First-principles data

crystal; system; method; remark; ΔG(separated reactants → product complex) at 25 °C [kJ mol⁻¹]
H3PO4-mediated Ta–O bond scission in the Ta2O5 model cluster TaO(OH)2-OTaO(OH)2 in water; no additional explicit waters, 1 M etchant, path with the incoming group binding the metal first; LC-ωPBE-D3(BJ)/SMD//B3LYP-D4; "this method missed its lab check; includes the metal's uptake of water; the metal may hold too few waters; forms with a further bridge, which can be much lower, were left out"; -29.7
H2PO4⁻-mediated Si–N bond breaking in the Si(OH)2F-NHSiH3 cluster model of silicon nitride in water; 3 additional explicit H₂O, etchant at 1 mol L⁻¹, associative reaction path; PBE0-D3(BJ)/SMD//B3LYP-D4; this method missed its lab check; -32.3
the aqueous cleavage of the Si-O bond of Si(OH)3-OGe(OH)3 (a cluster model of SiGe's oxide) by HF with H3PO4; 3 further explicit waters, etchant at 1 mol/L, its parts already together, associative path; PBE0-D3(BJ)/SMD//B3LYP-D4; this method missed its lab check; -14.0
aqueous cleavage of the Si-O bond of Si(OH)2-O in the ring Si(OH)2O(SiH2O)3 (a cluster model of SiO2) by HF with HCl; 3 additional explicit water molecules, 1 M preassociated etchant, associative pathway; ωB97M-V/C-PCM//B3LYP-D4; this method missed its lab check; 8.1
aqueous cleavage of the Ge-O bond of Ge(OH)3-OSiH3 (a cluster model of SiGe's oxide) by oxalic acid; 3 additional explicit H₂O, etchant at 1 mol L⁻¹, associative reaction path; ωB97M-V/C-PCM//B3LYP-D4; this method missed its lab check; 22.6
OH⁻-mediated Si–Si scission of SiH3-SiH3 (a cluster representing silicon) in aqueous medium; 4 additional explicit H₂O, etchant at 1 mol L⁻¹, associative reaction path; DLPNO-CCSD(T)/CBS//B3LYP-D4 plus ωB97M-V/SMD solvation; this method missed its lab check; -81.1
aqueous-phase scission of the scandium–oxygen bond in Sc(OH)2(H2O)-OSc(OH)2(H2O) (a molecular model for Sc2O3) by the OH⁻ ion; hydrolytic pathway, 1 M etchant, 3 added explicit waters; r2SCAN-D4/SMD//B3LYP-D4; "this method missed its lab check; includes the metal's uptake of water; the metal may hold too few waters; forms with a further bridge, which can be much lower, were left out"; -63.6
aqueous cleavage of the Si-As bond of SiH2(OH)-AsH2 (a cluster model of arsenic-doped silicon) by F⁻ with NH4⁺; 3 additional explicit water molecules, 1 M preassociated etchant, associative pathway; PBE0-D3(BJ)/SMD//B3LYP-D4; this method missed its lab check; -30.0
aqueous cleavage of the Si-H bond of SiH(NH2)2-H (a cluster model of hydrogen-rich nitride or polysilazane) by HF; 3 additional explicit H₂O, etchant at 1 mol L⁻¹, associative reaction path; ωB97M-V/SMD//B3LYP-D4; this method missed its lab check; -158.9
aqueous cleavage of the Si-Sb bond of SiF3-SbH2 (a cluster model of antimony-doped silicon) by HF; 3 additional explicit H₂O, etchant at 1 mol L⁻¹, associative reaction path; DLPNO-CCSD(T)/CBS//B3LYP-D4 plus ωB97M-V/SMD solvation; this method missed its lab check; -69.4
the aqueous cleavage of the Sn-O bond of SnF3-OSi(OH)3 (a cluster model of a silicate of Sn) by HCl; 3 further explicit waters, etchant at 1 mol/L, its parts already together, a path on which the metal first binds the new group; r2SCAN-D4/SMD//B3LYP-D4; "this method missed its lab check; includes the metal's uptake of water; the metal may hold too few waters; forms with a further bridge, which can be much lower, were left out"; -137.2
Ge-H oxidation of GeH(GeH3)2-H (Ge cluster model) by Cl2(aq); 3 extra explicit waters, c(etchant) = 1 mol/L, oxidation in one step; ωB97M-V/SMD//B3LYP-D4; this method missed its lab check; -277.0
hydrolysis of the Si–O bond in the SiO2 cluster model Si(OH)2F-OSi(OH)3 by H2O in aqueous solution; in neat water with 6 additional explicit waters, associative route; ωB97M-V/SMD//B3LYP-D4; this method missed its lab check; 15.6
the aqueous cleavage of the W-O bond of WO2(OH)-OWO2OH (a cluster model of WO3) by acetic acid; 3 further explicit waters, etchant at 1 mol/L, a path on which the metal first binds the new group; PBE0-D3(BJ)/SMD//B3LYP-D4; "this method missed its lab check; includes the metal's uptake of water; the metal may hold too few waters; forms with a further bridge, which can be much lower, were left out"; -3.6
H3PO4-mediated Ge–O bond scission in the GeO2 model cluster Ge(OH)3-OGe(OH)3 in water; 3 additional explicit H₂O, etchant at 1 mol L⁻¹, associative reaction path; PBE0-D3(BJ)/SMD//B3LYP-D4; this method missed its lab check; 2.1
the aqueous cleavage of the Si-Ge bond of Si(OH)2F-GeH3 (a cluster model of SiGe) by HF2⁻; 3 further explicit waters, etchant at 1 mol/L, associative path; ωB97M-V/SMD//B3LYP-D4; this method missed its lab check; -112.7
Ga–O bond cleavage in the Ga silicate cluster model [Ga(OH)3-OSi(OH)3]⁻ by HF2⁻ in aqueous solution; extra explicit waters: 3, etchant: 1 M, path: new group binds to the metal first; LC-ωPBE-D3(BJ)/SMD//B3LYP-D4; "this method missed its lab check; continuum solvation is poor at so high a charge; includes the metal's uptake of water; the metal may hold too few waters; forms with a further bridge, which can be much lower, were left out"; 9.5
the aqueous cleavage of the Ti-O bond of Ti(OH)2F-OTi(OH)3 (a cluster model of TiO2) by F⁻; 3 further explicit waters, etchant at 1 mol/L, a path on which the metal first binds the new group; LC-ωPBE-D3(BJ)/SMD//B3LYP-D4; "this method missed its lab check; includes the metal's uptake of water; the metal may hold too few waters; forms with a further bridge, which can be much lower, were left out"; 0.8
aqueous-phase scission of the silicon–germanium bond in Si(GeH3)(OH)2-GeH3 (a molecular model for SiGe) by the HF2⁻ ion; 2 additional explicit H₂O, etchant at 1 mol L⁻¹, associative reaction path; PBE0-D3(BJ)/SMD//B3LYP-D4; this method missed its lab check; -79.0
HF2⁻-mediated Si–Si scission of Si(OH)3-Si(OH)3 (a cluster representing silicon) in aqueous medium; 3 additional explicit H₂O, etchant at 1 mol L⁻¹, associative reaction path; ωB97M-V/SMD//B3LYP-D4; this method missed its lab check; -141.6
the aqueous cleavage of the In-P bond of In(OH)2(H2O)-PH2 (a cluster model of InP) by water; 1 further explicit water, in pure water, hydrolysis; ωB97M-V/SMD//B3LYP-D4; "this method missed its lab check; includes the metal's uptake of water; the metal may hold too few waters"; 34.3
HF-mediated Ge–O bond scission in the GeO model cluster Ge(OH)-OGeOH in water; 3 additional explicit H₂O, etchant at 1 mol L⁻¹, associative reaction path; ωB97M-V/SMD//B3LYP-D4; this method missed its lab check; -24.9
Si–O bond cleavage in SiF3-OSi(OH)3 (a cluster model of SiO2) by F⁻ in aqueous solution; etchant 1 mol dm⁻³, 1 additional explicit solvent water, associative mechanism; LC-ωPBE-D3(BJ)/SMD//B3LYP-D4; "this method missed its lab check; with so few waters the separated reactants lie too high, so the etchant seems too reactive"; -61.8
the aqueous cleavage of the Si-Si bond of SiF3-SiH3 (a cluster model of silicon) by water; 3 further explicit waters, in pure water, associative path; DLPNO-CCSD(T)/CBS//B3LYP-D4 plus ωB97M-V/SMD solvation; this method missed its lab check; -88.6